Computed values

| compound | symmetry | method | modulus of rigidity [GPa] | modulus of elasticity [GPa] |
|---|---|---|---|---|
| ReCoSi | Cmcm, #63 | DFT-r2SCAN | 167 | 427 |